monoclinic HfO2 (P21/c), C on O's site next to Y on Hf's site, charge 0, spin 1/2, on the O site with 3 Hf at a mean 2.08 Å, about C1 symmetry, nucleus: O with 3 Hf at 2.04 to 2.13 Å, 2.71 Å from the atom with the most spin by r²SCAN on HSE06 geometries (remark: in a test radical the isotropic part was over 25% off the all-electron value) => isotropic ¹⁷O hyperfine coupling a -11.8 MHz, axial ¹⁷O hyperfine coupling b (A∥ = a + 2b) -4.63 MHz
α-Al2O3, F dopant on an O site neighboring a Ca dopant on an Al site (F(O)–Ca(Al)), charge -1, spin 1/2, about C1 symmetry, nucleus: O with 4 Al at 1.86 to 1.99 Å, 1.88 Å from the atom with the most spin by DD-PBE0 on HSE06 geometries (remark: this charge is never the stable one) => isotropic ¹⁷O hyperfine coupling a -99.0 MHz, axial ¹⁷O hyperfine coupling b (A∥ = a + 2b) -6.22 MHz, quadrupole coupling eQVzz/h of ¹⁷O 2.07 MHz, net spin on the atom (in its Voronoi cell) 0.067 electrons